| crystal | symmetry | case | theory | remark | result |
|---|---|---|---|---|---|
| OH-terminated amorphous SiO2 (4.1 OH nm⁻²) | - | etch step (*O)3SiF + HCl(g) + NH3(g) → (*O)2SiClF + *OH + NH3(g) (HCl breaking the Si-O back bond, with NH3 as the proton's relay), at the Si that starts bonded to F at 1.58, O at 1.60, O at 1.61 and O at 1.63 Å, whose 1.63 Å bond breaks, 1.45 nm² cell | transition-state theory on r2SCAN+rVV10 | this method missed its lab check on barriers; a higher saddle may lie on the way; a proton is already shared or passed in the adsorbed state; one patch of a glass that a learned potential made; one site of one small amorphous model; the reference surface relaxed to a lower form; the saddle covers only a later part of the step; the surface is metastable, as it has a lower form | log10 of the elementary-step rate constant in s⁻¹ from the adsorbed state at T = 25 °C -11.6; log10 of the elementary-step rate constant in s⁻¹ from the adsorbed state at T = 250 °C -1.2; log10 of the elementary-step rate constant in s⁻¹ from the adsorbed state at T = 600 °C 4.4 |
| amorphous InGaO_x (In/Ga = 1/5) | - | In atom (with a share of the trapped electrons; neighbours O at 2.15, 2.17 and 2.23 Å; nearest metal In at 2.86 Å; 3.82 Å from the defect) at interstitial H (charge -1; as a hydroxyl; nearest metals Ga at 2.5 Å, Ga at 2.6 Å, Ga at 2.8 Å, Ga at 3.0 Å and Ga at 3.2 Å) | HSE06 on r2SCAN geometries | such values missed their lab check, which had only other elements; a learned potential made the glass; metals trap two of the electrons, and in HSE06 such forms are almost never as stable as charge +1; includes a lasting rearrangement of the glass | ¹¹⁵In nuclear quadrupole coupling constant (C_Q) -308 MHz; quadrupolar asymmetry parameter η_Q 0.82 |
| H-terminated Ge(110) (one H per surface Ge atom) | - | etch step (*Ge)(*GeH)GeCl2 → the surface without it + GeCl2(g) (GeCl2 leaving; once the site has reacted with 1 HCl), 1.36 nm² cell | r2SCAN+rVV10 | its k-points omit Γ, so the gap may be too wide | vacuum-aligned HOMO level of the starting slab -5.36 eV; lowest unoccupied level of the slab relative to the vacuum level before reaction -3.64 eV; highest occupied energy level of the slab relative to vacuum after the reaction step and removal of any gaseous product -5.02 eV |
| c-In2O3 | - | complex formed by In-site Zn and In-site Ti, charge +1, spin 1/2, on the In site with 6 O at a mean 2.19 Å and the In site with 6 O at a mean 2.19 Å, about C1 symmetry, nucleus: Zn with 4 O at 1.98 to 2.13 Å, part of the defect, 2.68 Å from the atom with the most spin | DD-PBE0 on HSE06 geometries | a lower, rearranged state exists | quadrupole coupling constant of ⁶⁷Zn -9.16 MHz; ∫(ρ↑ − ρ↓) dV over the atom's Voronoi cell 0.001 electrons |
| fluorinated (-111) face of monoclinic-phase HfO2 carrying 18.3 fluorine atoms per square nanometer | - | F atom (bonded to Hf of the surface) of reacted SF4 (split into F3S (with no bond to the surface) and F (on Hf)), coverage 0.76 per nm² | HSE06 ΔSCF on r2SCAN+rVV10 geometries | not checked against measurements; the surface is metastable, as it has a lower form; other products may be lower | F 1s binding energy shift with respect to the mean F bonded to S in the free SF4 molecule (4 atoms) -2.46 eV |
| amorphous 4:1:1 indium-gallium-zinc oxide | - | O atom (bonded to 3 In and 1 Zn at 1.94 to 2.43 Å), defect-free, quenched sample 6 | HSE06 on r2SCAN geometries | such values missed their lab check; a learned potential made the glass | ¹⁷O quadrupolar coupling constant C_Q 5.40 MHz |
| zircon-type HfO4Si | - | oxygen divacancy, charge +2, atom: Si with 2 O at 1.61 Å, 1.6 Å from the defect | HSE06 ΔSCF on r2SCAN geometries | such values missed their lab check; the frozen core may make Si's shifts 10 to 20% too large | Si 2p BE shift vs. pristine crystal 0.55 eV |
| GaF3(01-12) at its fivefold site | - | ligand transfer F* + AlCl(CH3)2 → Cl* + AlF(CH3)2, which hands Cl to a top Ga atom (originally bonded to 5 F), 2.01 nm² cell | ωB97M-V//r2SCAN+rVV10 | not checked against measurements; the ligand ends on another atom | E(separated products) − E(most strongly bound state found) 2.57 eV |
| Cl-segregated Ru(0001)/TaN(0001) coincidence interface, with TaN in the WC prototype and N-terminated | - | one solute atom per 1.01 nm², matched at 16:13 surface cells, rotated by 13.9°, TaN strained by 2.2% and 2.2% | DFT (r2SCAN) | this method missed its lab check; an idealized interface, with no sites tried inside the TaN; the fracture surfaces are metastable | ΔW_sep per solute atom (Rice-Wang), solute on the TaN fracture surface, negative for embrittlement -5.21 eV; ΔW_sep (solute on the TaN fracture surface) -0.82 J/m^2 |
| amorphous In-Ga-Zn oxide (In:Ga:Zn = 2:1:3) | - | Zn atom (bonded to 4 O; 2.68 Å from the defect) at interstitial H (charge -1; as a hydroxyl; nearest metals Zn at 2.4 Å, Ga at 2.4 Å, Zn at 2.4 Å, Zn at 2.7 Å and Ga at 3.1 Å) | HSE06 on r2SCAN geometries | such values missed their lab check; a learned potential made the glass; it may ionize in a larger cell; metals trap two of the electrons, and in HSE06 such forms are almost never as stable as charge +1 | ⁶⁷Zn NQCC (C_Q) -13.6 MHz |
| elementary step SiI3CH3* → SiI2CH3* + I* on the Si-terminated (210) surface of HfSi (cell with b < c < a) | - | - | rev-vdW-DF2 | this method missed its lab check; an adsorbate has partly split; it probably has a faster way to split; no saddle was found on the path; the top lies below the separated reactants or products | proposed-path barrier height above the adsorbed initial state -0.04 eV |
| gas-phase abstraction Ti(CH3CH(CH3)O)4 + CH3 → Ti(CH3CH(CH2)O)(CH3CH(CH3)O)3 + CH4 | - | - | transition-state theory with Eckart tunneling on ωB97M-V//ωB97X-D3(BJ) | not checked against measurements | log₁₀ reaction probability per collision (100 °C, high-pressure limit) -10.8; log₁₀ reaction probability per collision (200 °C, high-pressure limit) -9.7; log₁₀ reaction probability per collision (300 °C, high-pressure limit) -8.9; log₁₀ reaction probability per collision (400 °C, high-pressure limit) -8.2 |
| chlorine impurity at the (20-21)[1-210] symmetric tilt boundary in hexagonal close-packed ruthenium | - | substituting on the most open Ru site, one solute atom per 0.72 nm² | DFT (r2SCAN) | this method missed its lab check | impurity segregation energy with respect to the substitutional position in bulk Ru (negative = attractive) -1.04 eV |
| A-type La2O3 | - | complex formed by La-site Y and La-site Y, charge -1, spin 1/2, about C1 symmetry, nucleus: Y with 7 O at 2.23 to 2.78 Å, part of the defect, 7.2 Å from the atom with the most spin | hybrid DFT (HSE06) | the defect's images may have set the spin's place | ∫(ρ↑ − ρ↓) dV over the atom's Voronoi cell 0.001 electrons; N_d↑ − N_d↓ in the atom's PAW sphere 0.001 electrons |
| CuAu-I ordered In0.5Ga0.5As | P-4m2 | Ga-site Fe, net spin 5 μB at charge 0 and 4 μB at charge -1 | HISS | a lower electronic state was found; such values missed their lab check | vertical emission energy for radiative electron capture at charge state 0 0.84 eV; vertical optical ionization energy, hole to the valence band, initial charge state 0 0.11 eV |
| orthorhombic Si2Zr | Cmcm | O interstitial, under 1 bar of O2, if no compound forms | DFT (r2SCAN) | not checked against measurements; beyond the dilute limit, so only a formal value | log₁₀ solubility of O (O/host atomic ratio) at 100 °C 14.6; log₁₀ solubility of O (O/host atomic ratio) at 400 °C 5.9; log₁₀ solubility of O (O/host atomic ratio) at 800 °C 2.0 |